Calculated properties

formula	space group	functional	average energy of a set of vacancies [eV]
ordered Ta0.5Nb0.5N	P-6m2	r2SCAN	3.02